Simulation summary

r2SCAN+D4 predicts that Cd1 K1 Rb1 Se4 Zn2 [No. 8] has a mean electronic relative permittivity of 5.055 and a long-wavelength refractive index (mean over directions) of 2.248.